Calculated properties

Task: estimate the DD-PBE0 on HSE06 geometries result for Rh on Ga's site in wurtzite GaN (P63mc) (charge +1, spin 1/2, about C1 symmetry, nucleus: Ga with 4 N at 1.93 to 1.94 Å, 3.27 Å from the atom with the most spin) (remark: the isotropic part lacks core polarization).
Answer: isotropic ⁶⁹Ga hyperfine coupling a 22.0 MHz and axial ⁶⁹Ga hyperfine coupling b (A∥ = a + 2b) 4.09 MHz

Task: estimate the r2SCAN on HSE06 geometries result for Zn on Ga's site next to interstitial Li in β-Ga2O3 (C2/m) (charge +1, spin 1/2, on the Ga site with 4 O at a mean 1.84 Å, about C1 symmetry, nucleus: Ga with 6 O at 1.92 to 2.08 Å, 2.01 Å from the atom with the most spin) (remark: the isotropic part lacks core polarization; in a test radical the isotropic part was over 25% off the all-electron value).
Answer: isotropic ⁶⁹Ga hyperfine coupling a -50.5 MHz and axial ⁶⁹Ga hyperfine coupling b (A∥ = a + 2b) -0.29 MHz